{"formula": "Ga₂Ta₄C", "case": "thin (100)-oriented layer, ca. 7 Å thick, in the ordered crystal's own setting, outermost Ta sites occupied by Ti", "xc": "HSE06", "work function [eV]": 4.3}
{"formula": "CmAs", "case": "thin (001)-oriented layer, thickness ≈ 12 Å, Er substituted for the outermost Cm", "xc": "PBEsol", "work function [eV]": 4.3}
{"formula": "Al₃ZnCa₃Ge₂(10-10) surface", "sg": "P-62m", "case": "thickness t = 18.1 Å", "xc": "optB88-vdW", "work function [eV]": 2.9}
{"formula": "Pt₂YCa(110) surface", "sg": "Fm-3m", "case": "thickness t = 7.3 Å", "xc": "r2SCAN", "work function [eV]": 3.2}
{"formula": "WMoSeTe3", "case": "neutral W vacancy in a sheet, 36-atom cell", "xc": "r2SCAN", "remark": "doubtful", "work function [eV]": 4.8}
{"formula": "ordered Sr₀.₅Ca₀.₅Ga(110) surface", "sg": "Amm2", "case": "thickness t = 9.1 Å", "xc": "MS-PBEl", "work function [eV]": 2.9}
{"formula": "TiIr2", "sg": "Cmmm", "case": "(100) surface, 7.7 Å film", "xc": "PBEsol", "work function [eV]": 4.8}
{"formula": "Pd₂CoFe(100) surface", "sg": "I4/mmm", "case": "thickness t = 3.7 Å", "xc": "r2SCAN", "work function [eV]": 4.7}
{"formula": "ordered In₀.₈Al₀.₂P₀.₈Sb₀.₂(100) surface", "sg": "I-4m2", "case": "thickness t = 6.3 Å", "xc": "r2SCAN", "work function [eV]": 4.7}
{"formula": "Mo₂V₆Nb(100) surface", "sg": "C2/m", "case": "thickness t = 9.1 Å", "xc": "rev-vdW-DF2", "work function [eV]": 4.2}
{"formula": "SrPd2Si2", "case": "(100) film, about 8 Å thick, with Zn for the outermost Pd", "xc": "TM", "work function [eV]": 3.8}
{"formula": "AuPdSrSi₂(100) surface", "sg": "I-4m2", "case": "thickness t = 8.7 Å", "xc": "GAM", "work function [eV]": 3.8}